Formula	Symmetry	System	Theory	Remark	Result
gas-phase addition of N2H4 to Ta((CH3)3CN)(N(CH3)2)3 to give Ta((CH3)3CNH)(N(CH3)2)3(NH2NH) (with N2H4 as the second reactant)	-	-	ωB97X-D3(BJ)	-	entropy change of the reaction at 298 K and 1 bar -197.9 J/(mol K); ΔZPVE from reactants to products 8.7 kJ/mol
β-Si3N4	P63/m	C on Si's site next to O on N's site, charge +1, Cs symmetry, local vibrational mode: the 3rd highest of 3, in a phonon gap	RPBE at r²SCAN's lattice	its lab check passed, but had no case like this; may lie within the host's longitudinal optical band	harmonic vibrational wavenumber 742 cm⁻¹
Ni2Si	#62	(1 0 1) slab, outer planes as cut: Ni/Si/Ni/Ni at depths of 0.0/0.3/0.5/0.6 Å, axes: 5.0 × 3.7 × 7.0 Å	optB88-vdW//rev-vdW-DF2	not checked against measurements	surface energy σ 1.96 J/m²
gas-phase reaction Zr(NMe2)3(OiPr) → Zr(NMe2)2(OiPr) + NMe2	-	-	ωB97M(2)//PBE0-D3(BJ)	not checked against measurements	BDE at 298 K 369.2 kJ/mol
bare Mo(110)	-	bis(diethylamino)silane adsorbed on a full inhibitor layer of (dimethylamino)trimethylsilane (bound by SiMe3(NMe2) → SiC5H14N* + ½ H2; 2.0 per nm²), less one molecule per cell,, 1.54 nm² cell, gas at 10 Pa	transition-state theory on rev-vdW-DF2//r²SCAN+rVV10	not checked against measurements; with estimated vibrations	log10 of the equilibrium site occupancy (fraction of sites) by the intact molecule at 250 °C, neglecting reactions 0.0
NaCl-type Al0.83Sc0.17N with Y substituting 2.08% of the cations	-	fully relaxed, single Al39Sc8YN48 SQS	r²SCAN+rVV10	this method missed its lab check	total energy difference with respect to the wurtzite phase 223.1 meV per formula unit
atomic carbon adsorbed as a layer on Hf/N-terminated HfN(100)	-	1.03 nm² surface supercell	RPBE//rev-vdW-DF2	not checked against measurements; the surface itself rearranges; the program warned about an electronic state	average formation energy per adsorbate with respect to CH4 and H2 gases, 7.8 adsorbates/nm² 3.14 eV; average formation energy per adsorbate with respect to CH4 and H2 gases, 9.7 adsorbates/nm² 3.34 eV
isolated system of one neutral hydrogen atom and one neutral rubidium atom	-	lowest state identified, spin-unrestricted SCF	scalar-relativistic r²SCAN	-	net number of unpaired spins at a separation of 0.05 Å 0.00; net number of unpaired spins at a separation of 0.07 Å 0.00; net number of unpaired spins at a separation of 0.1 Å 0.00; net number of unpaired spins at a separation of 0.125 Å 0.00; net number of unpaired spins at a separation of 0.15 Å 0.00; net number of unpaired spins at a separation of 0.2 Å 0.00
the gas-phase reaction Al(dmap)(CH3)2 → Al(CH3N(CH3)CHCH(CH3)O)(CH3) + CH4	-	dmap: 1-dimethylamino-2-propoxide	transition-state theory on PBE0-D3(BJ) with Lindemann falloff	the same calculation in ωB97M-V missed its lab check on main-group rates	base-10 logarithm of the reaction rate constant in s⁻¹ at 300 °C in N2 at 100 Pa -9.9
W	#229	vacancy-mediated ruthenium diffusion, W-site substitutional–vacancy pair, vacancy also on the W site	PBEsol on r²SCAN geometries	the same calculation in r2SCAN missed its lab check on differences between solutes	diffusion activation energy at the equilibrium vacancy concentration 4.58 eV; diffusion activation energy at constant vacancy concentration 1.17 eV
amorphous Ta2O5 surface bearing 4.7 OH groups per nm²	-	full inhibitor layer of (dimethylamino)trimethylsilane (bound by SiMe3(NMe2) + H* → SiC3H9* + C2H7N), A = 1.27 nm², θ = 3.9 molecules nm⁻²	r²SCAN+rVV10	one patch of a glass that a learned potential made; the slab has a lower form	average silicon–oxygen distance for the bonds that attach the adsorbate to the surface 1.66 Å; mean Bader charge of the largest adsorbed fragment of a molecule 0.86 e; change in cell dipole moment relative to the uninhibited surface, positive with the positive end outward 0.23 e Å
amorphous 1:4:1 indium-gallium-zinc oxide	-	O atom (bonded to 1 In and 2 Ga; 2.72 Å from the defect) at an O vacancy (charge 0; the missing O was bonded to 1 In and 2 Ga; nearest metals In at 1.1 Å, Ga at 1.5 Å, Ga at 3.2 Å, Ga at 3.3 Å and Ga at 3.4 Å)	DFT (r2SCAN)	such values missed their lab check; a learned potential made the glass; includes a lasting rearrangement of the glass	¹⁷O NMR quadrupolar coupling parameter C_Q 5.84 MHz; electric-field-gradient (EFG) asymmetry η 0.45
Ni substituting for Si at the coincidence interface of Si-terminated NiSi2(111) with Ti-terminated TiN(111)	-	most stable site, one antisite atom per 0.88 nm², matched at 7:12 surface cells, rotated by 10.9°, TiN strained by -2.8% and -2.8%	DFT (r2SCAN)	an idealized interface, with no sites tried inside the TiN	minimum Ni-Si separation at the Ni antisite 2.45 Å; nearest-neighbor Ni-Ni separation around the Ni antisite 2.50 Å; net Bader charge of the antisite Ni -0.15 e; volume of the Voronoi polyhedron around the Ni antisite atom 12.9 Å^3
O-deficient monoclinic ZrO2 (P21/c) with 4.69% of O sites vacant and uncompensated	-	fully relaxed Zr32O61 supercell	r²SCAN+rVV10	not checked against measurements	isotropic aggregate bulk modulus, (KV + KR)/2 151 GPa; Hill average of the shear modulus, μH 89 GPa
ScAl	#221	V_ScV_Al	DFT-PBEsol	the same calculation in r2SCAN missed its lab check on diffusion in compounds	migration barrier Em 1.17 eV; activation enthalpy of diffusion, ΔHf + ΔHm, at stoichiometry and 300 °C 3.08 eV; migration energy referenced to the lowest-energy metastable state on the migration path 0.80 eV
the aqueous equilibrium [TiF5(H2O)]²⁻ + F⁻ ⇌ [TiF6]³⁻ + H2O	-	-	LC-ωPBE-D3(BJ)/SMD//B3LYP-D4 with no outer waters	the same calculation in ωB97M-V/SMD missed its lab check; the method's mean absolute error on like measurements is 8.8 log units	binding constant expressed as log10 K at 25 °C 5.7